Calculated properties

DFT (PBEsol) run on AlIn3P2AsSb (P1), +1% uniaxial strain along [010] finished: energy relative to the unstrained cell = 0.458 meV/atom, uniaxial stress, positive in tension = 0.556 GPa
r2SCAN+D3(BJ) run on Ga8TeSe7 (P3m1), -1.5% uniaxial strain along [11-20] finished: energy relative to the unstrained cell = 1.698 meV/atom, uniaxial stress, positive in tension = -1.455 GPa
EAM (force field) run on Ta4Au (I4/m), +1% biaxial strain in the (110) plane finished: energy relative to the unstrained cell = 2.272 meV/atom, mean in-plane stress, positive in tension = 1.976 GPa
r2SCAN+D3(BJ)-ATM run on YP5 (P2_1/m), -0.8% uniaxial strain along [010] finished: energy relative to the unstrained cell = 0.655 meV/atom, uniaxial stress, positive in tension = -1.298 GPa
GFN1-xTB (tight binding) run on B2NP (Pmn2_1), -1.5% uniaxial strain along [010] finished: energy relative to the unstrained cell = 3.213 meV/atom, uniaxial stress, positive in tension = -7.808 GPa
Stillinger-Weber (force field) run on Cd2SSe (R3m), -3% biaxial strain in the (0001) plane finished: energy relative to the unstrained cell = 19.39 meV/atom, mean in-plane stress, positive in tension = -4.088 GPa
AM05 run on CsRb2At3 (P-3m1), -0.5% biaxial strain in the (0001) plane finished: energy relative to the unstrained cell = 0.106 meV/atom, mean in-plane stress, positive in tension = -0.052 GPa
r2SCAN meta-GGA run on Cs2ZrCl6 (P-3m1), +1% uniaxial strain along [1-100] finished: energy relative to the unstrained cell = 0.241 meV/atom, uniaxial stress, positive in tension = 0.241 GPa
r2SCAN meta-GGA run on SrSnV2O8 (P-3m1), -3% biaxial strain in the (11-20) plane finished: energy relative to the unstrained cell = 10.83 meV/atom, mean in-plane stress, positive in tension = -3.789 GPa
SCAN+rVV10 run on 1T-PtS2 (P-3m1), +3% biaxial strain in the (10-10) plane finished: energy relative to the unstrained cell = 13.62 meV/atom, mean in-plane stress, positive in tension = 3.346 GPa
rigid-ion Morse (force field) run on CaAl2O4 (P2_1/m), +2.4% uniaxial strain along [100], other dimensions held finished: energy relative to the unstrained cell = 6.887 meV/atom, uniaxial stress, positive in tension = 8.757 GPa
DFT (PBEsol) run on GaBAs2 (P3m1), +2.4% biaxial strain in the (0001) plane, other dimensions held finished: energy relative to the unstrained cell = 13.54 meV/atom, mean in-plane stress, positive in tension = 4.768 GPa
optB86b-vdW run on 2H-WS2 (P6_3/mmc), +2% uniaxial strain along [1-100] finished: energy relative to the unstrained cell = 4.884 meV/atom, uniaxial stress, positive in tension = 4.376 GPa
DFT (PBEsol) run on Al3PSb2 (Imm2), +4.5% biaxial strain in the (001) plane finished: energy relative to the unstrained cell = 26.89 meV/atom, mean in-plane stress, positive in tension = 3.528 GPa
vdW-DF run on SrMg2N2 (P-3m1), +2% biaxial strain in the (0001) plane finished: energy relative to the unstrained cell = 6.804 meV/atom, mean in-plane stress, positive in tension = 3.470 GPa
DFT-LDA run on arsenopyrite-type FeAsTe, -1% uniaxial strain along [010] finished: energy relative to the unstrained cell = 1.722 meV/atom, uniaxial stress, positive in tension = -3.187 GPa